DFT results

When cubic LaYTi2S6 (space group Fm-3m) is calculated with RPBE, the formation enthalpy is -1.31 eV per atom.
We ran DFT (r2SCAN) on monoclinic ordered Ta0.75Nb0.25N (space group C2/m) and found that its formation enthalpy is -1.28 eV per atom.
We ran optB86b-vdW on TaMo3S6Se2 (space group Pm) (remark: doubtful: it includes the strain energy of another functional's geometry) and found that its formation enthalpy is -0.99 eV per atom.
When rhombohedral Ge2BiSbSe5 (space group R3m) is calculated with vdW-DF-cx, the formation enthalpy is -0.30 eV per atom.